First-principles data

niobium triselenide (P2₁/m, #11) by SCAN => elastic constant C33 84.3 GPa, elastic constant C44 32.3 GPa, elastic constant C66 14.4 GPa